Computed values

Task: estimate the DFT (PBEsol) result for the Ti impurity in the bcc-Mo Σ3(110) twist GB (0.84 nm² per solute atom) (remark: the same calculation in r2SCAN missed its lab check).
Answer: segregation energy from a substitutional site in bulk Mo (negative if bound) (most stable site) 0.12 eV